Calculated properties

rSCAN predicts that lithium copper silver chloride (LiCuAg2Cl4) [I-42m] (remark: doubtful: it includes the strain energy of another functional's geometry) has a ΔE_mix vs. I-42m LiAg3Cl4 and I-42m LiCu3Cl4 of 4.533 meV/atom.